cubic Cu₃LiTe₄Ti (No. 215), biaxial ε∥ = +4.5%, (111) plane by DFT-HSE06 -> lowest optical phonon at the zone centre (negative if imaginary) 55.74 cm⁻¹
hexagonal Al₂PtZr₆ (No. 189) by DFT-PBEsol -> elastic constant C33 172.3 GPa, elastic constant C44 52.26 GPa, Poisson's ratio (Hill average) 0.305, longitudinal speed of sound in a polycrystal 5.051 km/s, transverse speed of sound in a polycrystal 2.677 km/s, elastic Debye temperature 326.2 K
trigonal Au₂In₃ (No. 164) by DFT (LDA) -> volume 22.0 Å³ per atom
orthorhombic AlGaMgO₄ (No. 74) by DFT-r2SCAN -> calculated band gap 4.18 eV